Calculated properties

crystal; symmetry; theory; net magnetic moment [μB per atom]
NASICON-type CsO₁₂P₃Zr₂; -; r2SCAN+rVV10; 0.0
IP₅Zn₄; I-4; r2SCAN; 0.0
cesium strontium niobium oxide CsSr₂Nb₃O₁₀; P4/mmm; r2SCAN; 0.0
PdPtCd2; P4/mmm; r2SCAN; 0.0
BaO₃Si; Cmc2₁; r2SCAN; 0.0
sodium cadmium phosphide NaCdP; P6₃mc; r2SCAN+rVV10; 0.0
LiYSe2; Cm; r2SCAN+rVV10; 0.0
Hf-V-Ru compound HfVRu₂; P4/mmm; PBE; 0.1
zirconium beryllium phosphide ZrBe₂P₂; P-3m1; r2SCAN; 0.0
BaCdS2; Cmc21; vdW-DF-cx; 0.0
Y-Sn compound YSn₂; I4₁/amd; PBEsol; 0.0
HfGePo; P4/nmm; rev-vdW-DF2; 0.0
Mg-Cu-Al compound MgCu₂Al; P3m1; r2SCAN; 0.0
Ta4AlP; P4/mcc; r2SCAN; 0.0
CN₂Pb; Pnma; r2SCAN; 0.0
hafnium osmium arsenide HfOsAs; P-62m; PBEsol; 0.0
ClNbO₇W; P1; r2SCAN+rVV10; 0.0
yttrium hafnium niobium hydride YHfNbH₃; P4/nmm; r2SCAN; 0.0
Pd5PbSi; P4/mmm; r2SCAN; 0.0
zirconium copper hydride Zr₂CuH; I-4m2; r2SCAN; 0.0
YBiN2; R-3m; r2SCAN+rVV10; 0.0
cesium thallium beryllium iodide Cs₂TlBeI₅; I4/mcm; r2SCAN+rVV10; 0.0
hafnium oxide Hf₂O; P-3m1; r2SCAN; 0.0
Al2VO4(PO4); P1; PBEsol; 0.0